First-principles data

When zavaritskite (BiOF) (element: Bi) is calculated with a learned potential, harmonic, on a structure that the potential relaxed and DFT didn't, the minimum optical mode frequency at Γ from a machine-learning force field (MLFF, imaginary modes negative) is -38 cm⁻¹, the highest Γ-point phonon frequency without LO-TO splitting (machine-learning potential) is 547 cm⁻¹, the lowest phonon frequency at cell-doubling wavevectors from a machine-learning potential (negative if imaginary) is -44 cm⁻¹, the largest imaginary phonon frequency from a machine-learning potential (given as negative, 0 if none) is -44 cm⁻¹ and the upper limit of the phonon spectrum predicted by an ML potential is 598 cm⁻¹.
When monoclinic TlLaOSe (P2₁/m, monoclinic) is calculated with PET-MAD, harmonic (on a structure that the potential relaxed and DFT didn't), the minimum optical mode frequency at Γ from a machine-learning force field (MLFF, imaginary modes negative) is 17 cm⁻¹, the highest Γ-point phonon frequency without LO-TO splitting (machine-learning potential) is 484 cm⁻¹, the lowest phonon frequency at cell-doubling wavevectors from a machine-learning potential (negative if imaginary) is -14 cm⁻¹, the largest imaginary phonon frequency from a machine-learning potential (given as negative, 0 if none) is -14 cm⁻¹ and the upper limit of the phonon spectrum predicted by an ML potential is 546 cm⁻¹.
When orthorhombic perovskite YScO₃ is calculated with a learned potential, harmonic, on a structure that the potential relaxed and DFT didn't, the minimum optical mode frequency at Γ from a machine-learning force field (MLFF, imaginary modes negative) is 96 cm⁻¹, the highest Γ-point phonon frequency without LO-TO splitting (machine-learning potential) is 681 cm⁻¹, the lowest phonon frequency at cell-doubling wavevectors from a machine-learning potential (negative if imaginary) is 48 cm⁻¹, the largest imaginary phonon frequency from a machine-learning potential (given as negative, 0 if none) is 0 cm⁻¹, the upper limit of the phonon spectrum predicted by an ML potential is 776 cm⁻¹ and the average phonon frequency from a machine-learning interatomic potential is 352 cm⁻¹.
We ran PET-OMat, harmonic (on a structure that the potential relaxed and DFT didn't) on hexagonal NaTiH₄ (P6̄, hexagonal) and found that its minimum optical mode frequency at Γ from a machine-learning force field (MLFF, imaginary modes negative) is 77 cm⁻¹, its highest Γ-point phonon frequency without LO-TO splitting (machine-learning potential) is 1355 cm⁻¹, its lowest phonon frequency at cell-doubling wavevectors from a machine-learning potential (negative if imaginary) is 69 cm⁻¹, its largest imaginary phonon frequency from a machine-learning potential (given as negative, 0 if none) is 0 cm⁻¹, its upper limit of the phonon spectrum predicted by an ML potential is 1355 cm⁻¹ and its average phonon frequency from a machine-learning interatomic potential is 726 cm⁻¹.
We ran PET-MAD, harmonic (on a structure that the potential relaxed and DFT didn't) on monoclinic K₂TaSbO₆ (C2/m, monoclinic) and found that its minimum optical mode frequency at Γ from a machine-learning force field (MLFF, imaginary modes negative) is 68 cm⁻¹, its highest Γ-point phonon frequency without LO-TO splitting (machine-learning potential) is 885 cm⁻¹, its lowest phonon frequency at cell-doubling wavevectors from a machine-learning potential (negative if imaginary) is 23 cm⁻¹, its largest imaginary phonon frequency from a machine-learning potential (given as negative, 0 if none) is 0 cm⁻¹, its upper limit of the phonon spectrum predicted by an ML potential is 904 cm⁻¹ and its average phonon frequency from a machine-learning interatomic potential is 337 cm⁻¹.
We ran a learned potential, harmonic, on a structure that the potential relaxed and DFT didn't on trigonal Gd₄O₅Se (P3̄m1, trigonal) and found that its minimum optical mode frequency at Γ from a machine-learning force field (MLFF, imaginary modes negative) is 66 cm⁻¹, its highest Γ-point phonon frequency without LO-TO splitting (machine-learning potential) is 509 cm⁻¹, its lowest phonon frequency at cell-doubling wavevectors from a machine-learning potential (negative if imaginary) is 40 cm⁻¹, its largest imaginary phonon frequency from a machine-learning potential (given as negative, 0 if none) is 0 cm⁻¹, its upper limit of the phonon spectrum predicted by an ML potential is 552 cm⁻¹ and its average phonon frequency from a machine-learning interatomic potential is 264 cm⁻¹.
When monoclinic Zr₂V₃F₁₅ (P2/m, monoclinic) is calculated with PET-OMat, harmonic (on a structure that the potential relaxed and DFT didn't), the minimum optical mode frequency at Γ from a machine-learning force field (MLFF, imaginary modes negative) is 40 cm⁻¹, the highest Γ-point phonon frequency without LO-TO splitting (machine-learning potential) is 605 cm⁻¹, the lowest phonon frequency at cell-doubling wavevectors from a machine-learning potential (negative if imaginary) is -263 cm⁻¹, the largest imaginary phonon frequency from a machine-learning potential (given as negative, 0 if none) is -263 cm⁻¹ and the upper limit of the phonon spectrum predicted by an ML potential is 645 cm⁻¹.
When Na2CuTaSe4 (P-42m) is calculated with a learned potential, harmonic, on a structure that the potential relaxed and DFT didn't, the minimum optical mode frequency at Γ from a machine-learning force field (MLFF, imaginary modes negative) is -14 cm⁻¹, the highest Γ-point phonon frequency without LO-TO splitting (machine-learning potential) is 285 cm⁻¹, the lowest phonon frequency at cell-doubling wavevectors from a machine-learning potential (negative if imaginary) is -14 cm⁻¹, the largest imaginary phonon frequency from a machine-learning potential (given as negative, 0 if none) is -14 cm⁻¹ and the upper limit of the phonon spectrum predicted by an ML potential is 295 cm⁻¹.